Compound	Symmetry	Case	Theory	dNN(Ir–O) at q = 0 [Å]	Ir displacement from the ideal lattice site, charge state 0 [Å]	dNN(Ir–O) at q = -1 [Å]	Ir displacement from the ideal lattice site, charge state -1 [Å]
MgZnO2	Pmc21	Ir on Mg's site, an ordered alloy	DD-RSH-CAM	2.13	0.04	1.99	0.62